DFT results

TlBaSrCa2Cu3O9 (Pm) / r2SCAN / mean atoms-in-molecules (AIM) basin volume for Tl: 18.8 Å3 / mean atoms-in-molecules (AIM) basin volume for Ba: 21.7 Å3 / mean atoms-in-molecules (AIM) basin volume for Sr: 16.0 Å3 / mean atoms-in-molecules (AIM) basin volume for Ca: 11.0 Å3 / mean atoms-in-molecules (AIM) basin volume for Cu: 10.1 Å3 / mean atoms-in-molecules (AIM) basin volume for O: 12.8 Å3
Sc2Pd2BiSb (Pm) / r2SCAN / mean atoms-in-molecules (AIM) basin volume for Sc: 12.0 Å3 / mean atoms-in-molecules (AIM) basin volume for Pd: 23.3 Å3 / mean atoms-in-molecules (AIM) basin volume for Bi: 31.3 Å3 / mean atoms-in-molecules (AIM) basin volume for Sb: 29.5 Å3
RbPbIBr2 (P4/mbm) / r2SCAN+rVV10 / mean atoms-in-molecules (AIM) basin volume for Rb: 32.8 Å3 / mean atoms-in-molecules (AIM) basin volume for Pb: 24.8 Å3 / mean atoms-in-molecules (AIM) basin volume for I: 56.5 Å3 / mean atoms-in-molecules (AIM) basin volume for Br: 42.6 Å3
Mo4Mn3 (P6/mmm) / r2SCAN / mean atoms-in-molecules (AIM) basin volume for Mo: 16.1 Å3 / mean atoms-in-molecules (AIM) basin volume for Mn: 12.0 Å3
Nb4InB2As (P-6m2) / r2SCAN / mean atoms-in-molecules (AIM) basin volume for Nb: 14.1 Å3 / mean atoms-in-molecules (AIM) basin volume for In: 24.5 Å3 / mean atoms-in-molecules (AIM) basin volume for B: 12.7 Å3 / mean atoms-in-molecules (AIM) basin volume for As: 19.7 Å3
LiGdCu2P2 (P-3m1) / r2SCAN / mean atoms-in-molecules (AIM) basin volume for Li: 3.1 Å3 / mean atoms-in-molecules (AIM) basin volume for Gd: 16.6 Å3 / mean atoms-in-molecules (AIM) basin volume for Cu: 13.6 Å3 / mean atoms-in-molecules (AIM) basin volume for P: 21.9 Å3
C6H3ClN3S2Se2 (P212121) / r2SCAN+rVV10 / mean atoms-in-molecules (AIM) basin volume for C: 8.2 Å3 / mean atoms-in-molecules (AIM) basin volume for H: 7.0 Å3 / mean atoms-in-molecules (AIM) basin volume for N: 13.9 Å3 / mean atoms-in-molecules (AIM) basin volume for Se: 26.5 Å3 / mean atoms-in-molecules (AIM) basin volume for S: 21.9 Å3 / mean atoms-in-molecules (AIM) basin volume for Cl: 29.0 Å3
Mg8In5Sn (I-4) / r2SCAN / mean atoms-in-molecules (AIM) basin volume for Mg: 8.9 Å3 / mean atoms-in-molecules (AIM) basin volume for In: 43.7 Å3 / mean atoms-in-molecules (AIM) basin volume for Sn: 46.7 Å3
Y4SbTe2Se (P2/m) / r2SCAN+rVV10 / mean atoms-in-molecules (AIM) basin volume for Y: 16.9 Å3 / mean atoms-in-molecules (AIM) basin volume for Sb: 40.3 Å3 / mean atoms-in-molecules (AIM) basin volume for Te: 40.8 Å3 / mean atoms-in-molecules (AIM) basin volume for Se: 32.9 Å3
Sr2Pd3In (P63/mmc) / r2SCAN / mean atoms-in-molecules (AIM) basin volume for Sr: 18.6 Å3 / mean atoms-in-molecules (AIM) basin volume for Pd: 24.0 Å3 / mean atoms-in-molecules (AIM) basin volume for In: 22.2 Å3
Cs2NaCaBr5 (Cmc21) / r2SCAN+rVV10 / mean atoms-in-molecules (AIM) basin volume for Cs: 38.1 Å3 / mean atoms-in-molecules (AIM) basin volume for Na: 10.6 Å3 / mean atoms-in-molecules (AIM) basin volume for Ca: 14.3 Å3 / mean atoms-in-molecules (AIM) basin volume for Br: 44.4 Å3
MoNi15Zn4 (P4/mmm) / r2SCAN / mean atoms-in-molecules (AIM) basin volume for Mo: 12.5 Å3 / mean atoms-in-molecules (AIM) basin volume for Ni: 11.2 Å3 / mean atoms-in-molecules (AIM) basin volume for Zn: 10.5 Å3
Co2O3 (Pbcn) / r2SCAN+U / mean atoms-in-molecules (AIM) basin volume for Co: 7.2 Å3 / mean atoms-in-molecules (AIM) basin volume for O: 8.9 Å3
Ti2NbPd8 (C2/m) / r2SCAN / mean atoms-in-molecules (AIM) basin volume for Ti: 9.5 Å3 / mean atoms-in-molecules (AIM) basin volume for Nb: 13.0 Å3 / mean atoms-in-molecules (AIM) basin volume for Pd: 16.9 Å3
LaPt2In (P63/mmc) / r2SCAN / mean atoms-in-molecules (AIM) basin volume for La: 20.7 Å3 / mean atoms-in-molecules (AIM) basin volume for Pt: 24.2 Å3 / mean atoms-in-molecules (AIM) basin volume for In: 19.0 Å3
Li2Cu2PaTe4 (C2/m) / r2SCAN+rVV10 / mean atoms-in-molecules (AIM) basin volume for Li: 4.2 Å3 / mean atoms-in-molecules (AIM) basin volume for Cu: 15.2 Å3 / mean atoms-in-molecules (AIM) basin volume for Pa: 22.5 Å3 / mean atoms-in-molecules (AIM) basin volume for Te: 41.7 Å3
CaCuTeO5 (C2/c) / r2SCAN+U / mean atoms-in-molecules (AIM) basin volume for Ca: 12.3 Å3 / mean atoms-in-molecules (AIM) basin volume for Cu: 11.1 Å3 / mean atoms-in-molecules (AIM) basin volume for Te: 8.5 Å3 / mean atoms-in-molecules (AIM) basin volume for O: 13.6 Å3
Sc3PdPtIn3 (P-6) / r2SCAN / mean atoms-in-molecules (AIM) basin volume for Sc: 11.4 Å3 / mean atoms-in-molecules (AIM) basin volume for Pd: 24.4 Å3 / mean atoms-in-molecules (AIM) basin volume for Pt: 26.4 Å3 / mean atoms-in-molecules (AIM) basin volume for In: 25.7 Å3
YMgZn4 (F-43m) / r2SCAN / mean atoms-in-molecules (AIM) basin volume for Y: 16.7 Å3 / mean atoms-in-molecules (AIM) basin volume for Mg: 7.0 Å3 / mean atoms-in-molecules (AIM) basin volume for Zn: 20.4 Å3
MgAu4Al3 (I4/mmm) / r2SCAN / mean atoms-in-molecules (AIM) basin volume for Mg: 5.4 Å3 / mean atoms-in-molecules (AIM) basin volume for Au: 25.7 Å3 / mean atoms-in-molecules (AIM) basin volume for Al: 7.6 Å3
Nb12In3Sb (Pmmm) / r2SCAN / mean atoms-in-molecules (AIM) basin volume for Nb: 17.7 Å3 / mean atoms-in-molecules (AIM) basin volume for In: 20.7 Å3 / mean atoms-in-molecules (AIM) basin volume for Sb: 23.3 Å3
C9H9N5O3 (Cc) / r2SCAN+rVV10 / mean atoms-in-molecules (AIM) basin volume for C: 9.6 Å3 / mean atoms-in-molecules (AIM) basin volume for H: 5.1 Å3 / mean atoms-in-molecules (AIM) basin volume for O: 16.7 Å3 / mean atoms-in-molecules (AIM) basin volume for N: 12.2 Å3
Pb2AcFeO6 (R3) / r2SCAN+U / mean atoms-in-molecules (AIM) basin volume for Pb: 18.0 Å3 / mean atoms-in-molecules (AIM) basin volume for Fe: 8.2 Å3 / mean atoms-in-molecules (AIM) basin volume for Ac: 22.0 Å3 / mean atoms-in-molecules (AIM) basin volume for O: 14.5 Å3
SrRh2IrGa4 (R-3m) / r2SCAN / mean atoms-in-molecules (AIM) basin volume for Sr: 20.3 Å3 / mean atoms-in-molecules (AIM) basin volume for Rh: 20.7 Å3 / mean atoms-in-molecules (AIM) basin volume for Ir: 18.2 Å3 / mean atoms-in-molecules (AIM) basin volume for Ga: 15.7 Å3